First-principles data

According to DFT (r2SCAN), La$_3$Au$_2$Pb$_4$ (C2/m, no. 12) has a mass density of 10.14 g/cm³, an average nearest-neighbor distance of 2.912 Å, a lattice constant a of 12.41 Å, a b lattice parameter of 4.802 Å, a unit cell dimension c of 9.279 Å and a cell angle beta (conventional cell) of 104.0 °. Measurements on GeSe (orthorhombic, Pnma) find a density of 5.6 g/cm³ (298 K). According to r2SCAN+rVV10, GeSe (I4/mmm, no. 139) has a mass density of 5.274 g/cm³, an average nearest-neighbor distance of 2.494 Å, a lattice constant a of 4.005 Å, a unit cell dimension c of 11.90 Å and an average distance from the Ge site to its 5 nearest neighbors of 2.764 Å. At the hybrid DFT (HSE06) level, Ag$_3$NbSeTe$_3$ (Ima2, no. 46) shows a mass density of 5.492 g/cm³, an average nearest-neighbor distance of 2.623 Å, a lattice constant a of 8.953 Å, a b lattice parameter of 9.231 Å and a unit cell dimension c of 12.85 Å. According to r2SCAN+D3(BJ), ordered Hf$_{0.5}$Ti$_{0.5}$Se$_2$ (Cm, no. 8) has a mass density of 6.363 g/cm³, an average nearest-neighbor distance of 2.573 Å, a lattice constant a of 12.66 Å, a b lattice parameter of 7.310 Å, a unit cell dimension c of 13.77 Å and a cell angle beta (conventional cell) of 117.3 °. Experiment gives CuAlO2 (delafossite, R-3m) a density of 5.06 g/cm³. At the hybrid DFT (HSE06) level, β-CuAlO$_2$ shows a mass density of 4.569 g/cm³, an average nearest-neighbor distance of 1.836 Å, a lattice constant a of 5.296 Å, a b lattice parameter of 6.450 Å, a unit cell dimension c of 5.214 Å and an average distance from the Cu site to its 4 nearest neighbors of 2.155 Å. At the DFT-PBEsol level, Pb$_2$SnCdTe$_4$ (C2/m, no. 12) shows a mass density of 7.698 g/cm³, an average nearest-neighbor distance of 3.090 Å, a lattice constant a of 14.80 Å, a b lattice parameter of 4.460 Å, a unit cell dimension c of 7.655 Å and a cell angle beta (conventional cell) of 99.29 °. At the DFT (r2SCAN) level, ordered In$_{0.25}$Al$_{0.75}$Sb$_{0.625}$As$_{0.375}$ (P3m1, no. 156) shows a mass density of 4.486 g/cm³, an average nearest-neighbor distance of 2.598 Å, a lattice constant a of 4.297 Å, a unit cell dimension c of 28.36 Å and an average distance from the Sb site to its 4 nearest neighbors of 2.678 Å. At the DFT (r2SCAN) level, Hf$_2$ZrW$_3$N$_6$ (P-62m, no. 189) shows a mass density of 13.60 g/cm³, an average nearest-neighbor distance of 2.200 Å, a lattice constant a of 5.090 Å, a unit cell dimension c of 5.898 Å and an average distance from the W site to its 6 nearest neighbors of 2.155 Å. Experimentally, Li10SnP2S12 (tetragonal, P42/nmc) has a density of 2.183 g/cm³ (100 K, X-ray density). According to hybrid DFT (HSE06), Li10SnP2S12 (P42mc) has a mass density of 2.124 g/cm³, an average nearest-neighbor distance of 2.274 Å, a lattice constant a of 8.802 Å, a unit cell dimension c of 12.81 Å and an average distance from the Sn site to its 4 nearest neighbors of 2.384 Å. At the DFT (r2SCAN) level, Mg$_8$Ag$_6$AlSn (I4/mmm, no. 139) shows a mass density of 5.446 g/cm³, an average nearest-neighbor distance of 2.867 Å and an average distance from the Sn site to its 14 nearest neighbors of 3.197 Å. According to DFT-PBEsol, LaCoPtSi$_2$ (P4/nmm, no. 129) ((100)-layered antiferromagnetic order) has a mass density of 8.890 g/cm³ and an average nearest-neighbor distance of 2.539 Å. According to DFT-PBEsol, RbInHf$_2$O$_6$ (P4/mmm, no. 123) has a mass density of 7.312 g/cm³, an average nearest-neighbor distance of 2.148 Å, a lattice constant a of 6.060 Å, a unit cell dimension c of 4.040 Å and an average distance from the In site to its 4 nearest neighbors of 2.082 Å. At the DFT (r2SCAN) level, ordered Mo$_{0.5}$W$_{0.5}$Ir$_2$In (P4/mmm, no. 123) shows a mass density of 16.73 g/cm³, an average nearest-neighbor distance of 2.753 Å, a lattice constant a of 4.065 Å, a unit cell dimension c of 7.679 Å and an average distance from the In site to its 12 nearest neighbors of 2.880 Å. According to hybrid DFT (HSE06), Pb3SnS4 (C2/c) has a mass density of 6.920 g/cm³, an average nearest-neighbor distance of 2.934 Å, a lattice constant a of 14.53 Å, a b lattice parameter of 8.385 Å, a unit cell dimension c of 7.260 Å and a cell angle beta (conventional cell) of 109.5 °. Measurements on CdSe (P63mc) find a density of 5.653 g/cm³. At the rev-vdW-DF2 level, CdSe (P6$_3$/mmc, no. 194) shows a mass density of 5.713 g/cm³, an average nearest-neighbor distance of 2.669 Å, a lattice constant a of 4.623 Å, a unit cell dimension c of 6.010 Å and an average distance from the Cd site to its 4 nearest neighbors of 2.753 Å. At the hybrid DFT (HSE06) level, LaAuSe$_2$ (Pnnm, no. 58) shows a mass density of 7.122 g/cm³, an average nearest-neighbor distance of 2.589 Å, a lattice constant a of 6.589 Å, a b lattice parameter of 7.582 Å, a unit cell dimension c of 4.609 Å and an avg. 1NN shell distance (Se site) of 2.440 Å.